Compound; Symmetry; Functional; Result
Ga2CaBa2As4; C2/m; r2SCAN with spin–orbit coupling; "SOC-induced valence-band spin splitting 0.00 meV; valence-band spin-splitting coefficient α 0.00 eV Å; CB spin splitting 0.00 meV; linear spin-splitting coefficient of the conduction band 0.00 eV Å"
ThTl3F7; Cmcm; r2SCAN with spin–orbit coupling; "SOC-induced valence-band spin splitting 0.00 meV; valence-band spin-splitting coefficient α 0.00 eV Å; CB spin splitting 0.00 meV; linear spin-splitting coefficient of the conduction band 0.00 eV Å"
C16H18Cu4I4N6; P-1; r2SCAN with spin–orbit coupling; "SOC-induced valence-band spin splitting 0.00 meV; valence-band spin-splitting coefficient α 0.00 eV Å; CB spin splitting 0.00 meV; linear spin-splitting coefficient of the conduction band 0.00 eV Å"
(C4H4N2)(C4H4O4); P-1; r2SCAN with spin–orbit coupling; "SOC-induced valence-band spin splitting 0.00 meV; valence-band spin-splitting coefficient α 0.00 eV Å; CB spin splitting 0.00 meV; linear spin-splitting coefficient of the conduction band 0.00 eV Å"
CsTlS2O8; P-3; r2SCAN with spin–orbit coupling; "SOC-induced valence-band spin splitting 0.00 meV; valence-band spin-splitting coefficient α 0.00 eV Å; CB spin splitting 0.00 meV; linear spin-splitting coefficient of the conduction band 0.00 eV Å"
CaAgAs; P4/nmm; r2SCAN with spin–orbit coupling; "SOC-induced valence-band spin splitting 0.00 meV; valence-band spin-splitting coefficient α 0.00 eV Å; CB spin splitting 0.00 meV; linear spin-splitting coefficient of the conduction band 0.00 eV Å"
C3H4N8O4; P-1; r2SCAN with spin–orbit coupling; "SOC-induced valence-band spin splitting 0.00 meV; valence-band spin-splitting coefficient α 0.00 eV Å; CB spin splitting 0.00 meV; linear spin-splitting coefficient of the conduction band 0.00 eV Å"
LiAg3Pt2O6; C2/m; r2SCAN with spin–orbit coupling; "SOC-induced valence-band spin splitting 0.00 meV; valence-band spin-splitting coefficient α 0.00 eV Å; CB spin splitting 0.00 meV; linear spin-splitting coefficient of the conduction band 0.00 eV Å"
C10H11N3O2; P-1; r2SCAN with spin–orbit coupling; "SOC-induced valence-band spin splitting 0.00 meV; valence-band spin-splitting coefficient α 0.00 eV Å; CB spin splitting 0.00 meV; linear spin-splitting coefficient of the conduction band 0.00 eV Å"
Pa2CePbO8; I-4m2; r2SCAN with spin–orbit coupling; "SOC-induced valence-band spin splitting 12 meV; CB spin splitting 0.00 meV"
AgSbSe; Pnma; r2SCAN with spin–orbit coupling; "SOC-induced valence-band spin splitting 0.00 meV; valence-band spin-splitting coefficient α 0.00 eV Å; CB spin splitting 0.00 meV; linear spin-splitting coefficient of the conduction band 0.00 eV Å"
Mg2BaSi2O7; C2/c; r2SCAN with spin–orbit coupling; "SOC-induced valence-band spin splitting 0.00 meV; valence-band spin-splitting coefficient α 0.00 eV Å; CB spin splitting 0.00 meV; linear spin-splitting coefficient of the conduction band 0.00 eV Å"